## tolbachite (CuCl2), two-dimensional structure, 2 layers
SevenNet-0+D3(BJ) (machine-learned potential) results
cleaving energy: 0.21 J/m^2

## Sc3AlInN5 (Imm2)
PET-MAD-S 1.6 (machine-learned potential) results
mean atomic volume: 11.0 Å3/atom

## corundum-type In2O3, neutral vacancy on the In sublattice, 30-atom cell, O-rich
vdW-DF results
remark: doubtful: it includes the strain energy of another functional's geometry
formation energy: 4.28 eV

## In2TeSe (Cm, #8), two-dimensional structure, 2 layers
r2SCAN+D3(BJ) results
CBM depth below vacuum: 4.21 eV